Relaxed structures from a DFT study of these cases:
- the reaction Sc* + H(Me2amd)(g) → Sc(Me2amd)* + H* (on O) (Me2amd = N,N'-dimethylacetamidinate) at a top Sc atom (originally bonded to 5 O) on bare bixbyite Sc2O3(111)
- a top Sc atom (originally bonded to 5 O) carrying 1 Me2amd (the surface has 1 H on its O atoms; Me2amd = N,N'-dimethylacetamidinate) on bare bixbyite Sc2O3(111)

They can include metastable forms and reference structures, such as a clean host or a free molecule. Learned potentials proposed many of the starting structures, and made any amorphous part.

A slab (C4H10N2O72Sc48), relaxed in r2SCAN+rVV10 with the first 34 atoms held:
136
Lattice="13.8763 0 0 6.9381 12.0172 0 0 0 27.5" pbc="T T F"
O 6.898 2.085 6
O 8.621 4.931 6
O 5.295 5.001 6
O 10.243 1.831 6.31
O 3.403 2.231 6.31
O 7.169 7.955 6.31
O 14.059 1.939 6.417
O 8.526 10.889 6.417
O 19.044 11.206 6.417
O 15.714 4.765 6.463
O 10.146 8.044 6.463
O 15.769 11.226 6.463
Sc 6.938 4.006 6.726
Sc 1.949 0.896 6.787
Sc 12.126 1.24 6.786
Sc 6.74 9.881 6.786
Sc 5.207 1.409 6.898
Sc 10.053 3.804 6.898
Sc 5.555 6.804 6.898
Sc 8.414 1.132 7.011
Sc 13.979 3.92 7.026
Sc 3.711 4.165 7.011
Sc 8.689 6.721 7.011
Sc 10.282 9.968 7.026
Sc 17.368 10.146 7.026
O 13.538 6.071 7.293
Sc 15.597 6.64 7.262
Sc 11.828 7.207 7.261
O 15.726 8.689 7.293
O 12.365 9.275 7.293
Sc 14.204 10.188 7.261
O 12.027 3.328 7.557
O 18.856 8.752 7.557
O 10.745 11.954 7.557
O 6.599 0.081 7.743
O 10.504 5.677 7.74
O 3.708 6.261 7.734
O 5.372 3.081 7.999
O 8.525 3.11 8
O 6.92 5.826 8
O 12.223 0.87 8.787
O 1.59 1 8.781
O 7.025 10.141 8.783
O 14.209 3.937 9.037
O 10.17 9.76 9.038
O 17.25 10.336 9.039
O 8.816 0.714 9.203
O 3.157 4.024 9.189
O 8.843 7.279 9.204
O 15.415 6.786 9.288
O 12.03 7.298 9.278
O 14.173 9.961 9.285
Sc 12.366 2.89 9.576
Sc 13.552 5.873 9.601
Sc 19.058 9.287 9.564
Sc 12.181 9.36 9.597
Sc 10.192 11.861 9.556
Sc 15.885 8.832 9.655
Sc 6.945 0 9.787
Sc 3.468 6.008 9.764
Sc 10.405 6.006 9.783
Sc 20.81 12.014 9.786
Sc 10.638 0.141 10.002
Sc 8.631 2.649 9.968
Sc 1.762 2.74 9.981
Sc 4.926 3.214 9.958
Sc 7.262 6.144 9.959
Sc 8.427 9.121 10.005
O 6.623 2.047 10.297
O 8.776 4.723 10.286
O 5.398 5.243 10.293
O 11.967 4.739 10.374
O 17.661 7.993 10.375
O 11.994 11.295 10.366
O 3.57 1.678 10.522
O 6.598 8.085 10.527
O 10.618 2.233 10.562
O 13.82 1.884 10.743
O 19.275 11.001 10.788
O 8.604 11.15 10.78
O 13.883 6.204 11.565
O 12.284 8.905 11.563
O 15.507 9.018 11.64
O 17.095 5.754 11.822
O 10.303 6.333 11.838
O 14.207 11.95 11.847
O 1.95 3.281 11.99
O 8.773 8.69 12.015
O 17.079 11.958 11.951
O 8.418 2.756 12.247
Sc 6.591 1.839 12.322
O 5.077 3.336 12.292
Sc 8.981 4.799 12.303
Sc 5.223 5.38 12.305
O 7.268 5.949 12.289
Sc 3.431 1.879 12.531
Sc 17.057 7.775 12.487
Sc 6.822 8.107 12.535
Sc 12.366 10.883 12.536
Sc 10.425 1.979 12.612
Sc 12.107 5.286 12.56
Sc 14.086 2.171 12.742
Sc 15.235 5.213 12.662
Sc 10.757 8.204 12.669
Sc 13.876 8.045 12.833
Sc 8.682 10.78 12.777
Sc 15.562 10.788 12.849
Sc 18.902 11.242 12.862
O 12.312 1.215 13.014
O 1.757 0.821 13.148
O 5.011 0.787 13.092
O 10.649 3.938 13.108
O 5.074 7.266 13.096
O 6.747 10.086 13.183
O 13.644 4.082 13.274
O 10.556 10.179 13.26
O 17.392 9.68 13.426
O 15.504 7.01 13.565
O 12.193 7.091 13.564
O 13.852 9.95 13.592
H 17.621 9.726 14.365
N 9.152 0.319 14.545
H 7.07 0.561 14.463
H 7.927 2.014 15.041
C 7.919 0.912 15.058
N 18.238 11.654 15.067
C 10.21 0.301 15.394
H 20.173 11.067 15.534
H 12.9 0.731 15.949
C 19.408 11.738 15.929
H 7.674 0.607 16.08
H 9.599 2.016 16.547
C 10.122 1.071 16.69
H 19.205 11.432 16.96
H 11.101 1.282 17.105
H 9.556 0.501 17.433

A slab (C4H10N2O72Sc48), relaxed in r2SCAN+rVV10 with the first 34 atoms held:
136
Lattice="13.8763 0 0 6.9381 12.0172 0 0 0 27.5" pbc="T T F"
O 6.898 2.085 6
O 8.621 4.931 6
O 5.295 5.001 6
O 10.243 1.831 6.31
O 3.403 2.231 6.31
O 7.169 7.955 6.31
O 14.059 1.939 6.417
O 8.526 10.889 6.417
O 19.044 11.206 6.417
O 15.714 4.765 6.463
O 10.146 8.044 6.463
O 15.769 11.226 6.463
Sc 6.938 4.006 6.726
Sc 1.949 0.896 6.787
Sc 12.126 1.24 6.786
Sc 6.74 9.881 6.786
Sc 5.207 1.409 6.898
Sc 10.053 3.804 6.898
Sc 5.555 6.804 6.898
Sc 8.414 1.132 7.011
Sc 13.979 3.92 7.026
Sc 3.711 4.165 7.011
Sc 8.689 6.721 7.011
Sc 10.282 9.968 7.026
Sc 17.368 10.146 7.026
O 13.538 6.071 7.293
Sc 15.597 6.64 7.262
Sc 11.828 7.207 7.261
O 15.726 8.689 7.293
O 12.365 9.275 7.293
Sc 14.204 10.188 7.261
O 12.027 3.328 7.557
O 18.856 8.752 7.557
O 10.745 11.954 7.557
O 6.599 0.081 7.743
O 10.504 5.677 7.74
O 3.708 6.261 7.734
O 5.372 3.081 7.999
O 8.525 3.11 8
O 6.92 5.826 8
O 12.223 0.87 8.786
O 1.591 1 8.782
O 7.025 10.141 8.783
O 14.209 3.937 9.037
O 10.17 9.761 9.038
O 17.249 10.336 9.039
O 8.816 0.714 9.204
O 3.157 4.024 9.189
O 8.842 7.279 9.203
O 15.415 6.786 9.288
O 12.029 7.298 9.277
O 14.173 9.961 9.285
Sc 12.367 2.89 9.576
Sc 13.552 5.873 9.601
Sc 19.058 9.287 9.564
Sc 12.181 9.36 9.596
Sc 10.192 11.861 9.556
Sc 15.885 8.831 9.655
Sc 6.945 0 9.787
Sc 3.468 6.008 9.764
Sc 10.405 6.006 9.783
Sc 20.81 12.014 9.786
Sc 10.638 0.141 10.003
Sc 8.631 2.65 9.968
Sc 1.762 2.74 9.981
Sc 4.927 3.214 9.958
Sc 7.262 6.144 9.959
Sc 8.427 9.121 10.005
O 6.623 2.047 10.298
O 8.776 4.723 10.286
O 5.398 5.243 10.293
O 11.966 4.739 10.374
O 17.661 7.993 10.375
O 11.994 11.295 10.367
O 3.57 1.678 10.522
O 6.598 8.085 10.527
O 10.619 2.233 10.562
O 13.82 1.884 10.744
O 19.275 11.001 10.788
O 8.603 11.15 10.78
O 13.883 6.204 11.565
O 12.284 8.905 11.563
O 15.507 9.018 11.64
O 17.096 5.753 11.822
O 10.303 6.334 11.838
O 14.207 11.95 11.847
O 1.951 3.281 11.99
O 8.773 8.69 12.015
O 17.078 11.959 11.952
O 8.419 2.756 12.247
Sc 6.591 1.839 12.323
O 5.078 3.336 12.291
Sc 8.981 4.8 12.302
Sc 5.223 5.38 12.305
O 7.268 5.95 12.29
Sc 3.431 1.879 12.531
Sc 17.057 7.774 12.487
Sc 6.822 8.107 12.535
Sc 12.366 10.883 12.535
Sc 10.427 1.98 12.611
Sc 12.108 5.286 12.56
Sc 14.086 2.171 12.742
Sc 15.235 5.212 12.662
Sc 10.757 8.204 12.669
Sc 13.876 8.044 12.833
Sc 8.682 10.78 12.777
Sc 15.561 10.787 12.85
Sc 18.902 11.241 12.862
O 12.312 1.215 13.014
O 1.758 0.821 13.148
O 5.012 0.787 13.092
O 10.649 3.939 13.108
O 5.074 7.266 13.096
O 6.746 10.086 13.183
O 13.644 4.082 13.274
O 10.556 10.179 13.259
O 17.393 9.68 13.425
O 15.504 7.009 13.565
O 12.193 7.091 13.564
O 13.852 9.95 13.591
H 17.621 9.727 14.365
N 9.149 0.315 14.548
H 7.067 0.553 14.469
H 7.922 2.01 15.041
C 7.917 0.908 15.062
N 18.237 11.652 15.068
C 10.209 0.301 15.394
H 20.17 11.062 15.54
H 12.903 0.73 15.946
C 19.407 11.738 15.93
H 7.674 0.606 16.085
H 9.583 2.008 16.552
C 10.125 1.074 16.689
H 19.201 11.439 16.963
H 11.107 1.305 17.088
H 9.583 0.496 17.443

A slab (C4H10N2O72Sc48), relaxed in r2SCAN+rVV10 with the first 34 atoms held:
136
Lattice="13.8763 0 0 6.9381 12.0172 0 0 0 27.5" pbc="T T F"
O 6.898 2.085 6
O 8.621 4.931 6
O 5.295 5.001 6
O 10.243 1.831 6.31
O 3.403 2.231 6.31
O 7.169 7.955 6.31
O 14.059 1.939 6.417
O 8.526 10.889 6.417
O 19.044 11.206 6.417
O 15.714 4.765 6.463
O 10.146 8.044 6.463
O 15.769 11.226 6.463
Sc 6.938 4.006 6.726
Sc 1.949 0.896 6.787
Sc 12.126 1.24 6.786
Sc 6.74 9.881 6.786
Sc 5.207 1.409 6.898
Sc 10.053 3.804 6.898
Sc 5.555 6.804 6.898
Sc 8.414 1.132 7.011
Sc 13.979 3.92 7.026
Sc 3.711 4.165 7.011
Sc 8.689 6.721 7.011
Sc 10.282 9.968 7.026
Sc 17.368 10.146 7.026
O 13.538 6.071 7.293
Sc 15.597 6.64 7.262
Sc 11.828 7.207 7.261
O 15.726 8.689 7.293
O 12.365 9.275 7.293
Sc 14.204 10.188 7.261
O 12.027 3.328 7.557
O 18.856 8.752 7.557
O 10.745 11.954 7.557
O 6.599 0.081 7.749
O 10.509 5.677 7.739
O 3.707 6.26 7.739
O 5.377 3.078 8.002
O 8.525 3.108 8
O 6.922 5.826 8
O 12.231 0.873 8.783
O 1.593 0.999 8.779
O 7.024 10.141 8.785
O 14.216 3.939 9.031
O 10.171 9.76 9.036
O 17.24 10.341 9.042
O 8.821 0.714 9.205
O 3.164 4.023 9.193
O 8.846 7.277 9.204
O 15.41 6.782 9.287
O 12.033 7.3 9.28
O 14.165 9.96 9.275
Sc 10.177 11.866 9.546
Sc 12.376 2.888 9.573
Sc 13.553 5.864 9.582
Sc 19.048 9.292 9.578
Sc 12.18 9.357 9.577
Sc 15.873 8.825 9.658
Sc 10.405 6.001 9.783
Sc 17.345 6.012 9.781
Sc 13.904 12.008 9.793
Sc 20.802 12.009 9.801
Sc 10.654 0.149 9.995
Sc 8.64 2.649 9.971
Sc 1.768 2.739 9.977
Sc 4.935 3.212 9.96
Sc 7.261 6.144 9.963
Sc 8.423 9.118 10.003
O 6.632 2.026 10.308
O 8.78 4.721 10.283
O 5.403 5.239 10.292
O 11.977 4.74 10.375
O 17.642 8.005 10.385
O 11.983 11.296 10.366
O 3.575 1.673 10.518
O 10.632 2.253 10.547
O 6.596 8.084 10.53
O 13.832 1.888 10.735
O 19.267 11.01 10.782
O 8.606 11.147 10.78
O 13.899 6.184 11.556
O 12.306 8.92 11.561
O 15.386 8.999 11.626
O 17.109 5.747 11.826
O 10.313 6.331 11.833
O 10.112 0.02 11.935
O 14.183 11.878 11.869
O 1.965 3.276 11.986
O 8.79 8.687 12.01
O 8.424 2.754 12.246
Sc 6.614 1.816 12.325
O 5.096 3.318 12.296
Sc 8.98 4.796 12.3
Sc 5.222 5.374 12.309
O 7.279 5.946 12.28
Sc 12.317 10.92 12.445
Sc 3.431 1.887 12.524
Sc 17.096 7.859 12.529
Sc 6.823 8.101 12.544
Sc 10.478 1.991 12.603
Sc 12.111 5.263 12.559
Sc 14.081 2.153 12.743
Sc 15.271 5.199 12.663
Sc 13.897 7.936 12.724
Sc 10.766 8.199 12.653
Sc 8.683 10.775 12.775
Sc 15.746 10.781 12.82
Sc 18.868 11.148 12.915
O 12.324 1.221 12.987
O 1.772 0.813 13.146
O 5.003 0.768 13.082
O 10.652 3.953 13.122
O 5.098 7.241 13.108
O 17.443 9.731 13.171
O 6.78 10.074 13.186
O 13.658 4.079 13.266
O 10.581 10.176 13.258
O 12.208 7.089 13.549
O 15.496 7.009 13.559
O 13.836 9.914 13.741
H 6.994 0.509 14.437
N 9.066 0.231 14.57
H 13.666 9.879 14.686
N 18.208 11.749 15.026
C 7.832 0.816 15.071
H 7.851 1.918 15.101
C 10.137 0.257 15.411
H 20.19 11.27 15.412
C 19.375 11.818 15.889
H 7.551 0.484 16.078
H 12.784 0.83 16.05
H 9.533 1.903 16.663
C 9.985 0.915 16.762
H 19.208 11.352 16.866
H 10.936 1.027 17.27
H 9.324 0.325 17.401

A slab (C4H10N2O72Sc48), relaxed in r2SCAN+rVV10 with the first 34 atoms held:
136
Lattice="13.8763 0 0 6.9381 12.0172 0 0 0 27.5" pbc="T T F"
O 6.898 2.085 6
O 8.621 4.931 6
O 5.295 5.001 6
O 10.243 1.831 6.31
O 3.403 2.231 6.31
O 7.169 7.955 6.31
O 14.059 1.939 6.417
O 8.526 10.889 6.417
O 19.044 11.206 6.417
O 15.714 4.765 6.463
O 10.146 8.044 6.463
O 15.769 11.226 6.463
Sc 6.938 4.006 6.726
Sc 1.949 0.896 6.787
Sc 12.126 1.24 6.786
Sc 6.74 9.881 6.786
Sc 5.207 1.409 6.898
Sc 10.053 3.804 6.898
Sc 5.555 6.804 6.898
Sc 8.414 1.132 7.011
Sc 13.979 3.92 7.026
Sc 3.711 4.165 7.011
Sc 8.689 6.721 7.011
Sc 10.282 9.968 7.026
Sc 17.368 10.146 7.026
O 13.538 6.071 7.293
Sc 15.597 6.64 7.262
Sc 11.828 7.207 7.261
O 15.726 8.689 7.293
O 12.365 9.275 7.293
Sc 14.204 10.188 7.261
O 12.027 3.328 7.557
O 18.856 8.752 7.557
O 10.745 11.954 7.557
O 6.6 0.081 7.743
O 10.504 5.677 7.74
O 3.708 6.261 7.734
O 5.372 3.081 7.999
O 8.524 3.109 8
O 6.92 5.826 8
O 12.223 0.87 8.787
O 1.59 1 8.781
O 7.025 10.141 8.784
O 14.209 3.937 9.037
O 10.17 9.76 9.038
O 17.249 10.336 9.039
O 8.816 0.714 9.204
O 3.157 4.024 9.189
O 8.842 7.279 9.204
O 15.415 6.786 9.288
O 12.029 7.298 9.278
O 14.173 9.961 9.285
Sc 12.367 2.89 9.576
Sc 13.551 5.873 9.601
Sc 19.058 9.287 9.564
Sc 12.181 9.36 9.596
Sc 10.192 11.861 9.556
Sc 15.885 8.832 9.655
Sc 6.944 0 9.787
Sc 3.468 6.008 9.764
Sc 10.405 6.006 9.783
Sc 20.81 12.014 9.787
Sc 10.637 0.141 10.003
Sc 8.631 2.65 9.969
Sc 1.762 2.74 9.981
Sc 4.926 3.214 9.958
Sc 7.262 6.144 9.959
Sc 8.427 9.121 10.005
O 6.622 2.047 10.298
O 8.776 4.723 10.286
O 5.398 5.243 10.293
O 11.967 4.739 10.374
O 17.661 7.993 10.375
O 11.993 11.295 10.366
O 3.57 1.678 10.522
O 6.598 8.085 10.527
O 10.619 2.234 10.562
O 13.82 1.884 10.743
O 19.275 11.001 10.788
O 8.603 11.15 10.78
O 13.883 6.204 11.564
O 12.283 8.905 11.563
O 15.506 9.017 11.64
O 17.095 5.754 11.822
O 10.303 6.333 11.838
O 14.206 11.949 11.847
O 1.95 3.281 11.99
O 8.772 8.689 12.015
O 17.078 11.96 11.952
O 8.419 2.757 12.246
Sc 6.592 1.838 12.324
O 5.078 3.336 12.293
Sc 8.981 4.8 12.303
Sc 5.223 5.38 12.305
O 7.268 5.949 12.29
Sc 3.431 1.88 12.531
Sc 17.057 7.774 12.487
Sc 6.821 8.107 12.535
Sc 12.366 10.883 12.535
Sc 10.428 1.982 12.608
Sc 12.107 5.286 12.561
Sc 14.086 2.171 12.741
Sc 15.235 5.213 12.661
Sc 10.756 8.204 12.669
Sc 13.876 8.044 12.832
Sc 8.682 10.78 12.777
Sc 15.561 10.787 12.85
Sc 18.901 11.242 12.863
O 12.313 1.216 13.014
O 1.758 0.821 13.148
O 5.011 0.787 13.092
O 10.648 3.939 13.111
O 5.074 7.266 13.096
O 6.746 10.086 13.183
O 13.644 4.082 13.273
O 10.555 10.179 13.26
O 17.392 9.679 13.425
O 15.504 7.009 13.565
O 12.193 7.09 13.564
O 13.851 9.949 13.591
H 17.62 9.726 14.365
N 9.143 0.312 14.548
H 7.059 0.539 14.471
H 7.909 2.007 15.025
C 7.909 0.905 15.057
N 18.233 11.658 15.065
C 10.204 0.305 15.392
H 20.169 11.076 15.531
H 12.894 0.738 15.949
C 19.403 11.745 15.927
H 7.672 0.614 16.086
H 9.587 2.025 16.534
C 10.117 1.084 16.682
H 19.2 11.437 16.958
H 11.099 1.307 17.088
H 9.56 0.516 17.432
